DFT results

formula  space group  case  method  substitutional energy [eV]
WMoAl10  P312  Hg substituting for Al (site 4 of 5), 1 in 30  DFT-PBEsol  1.34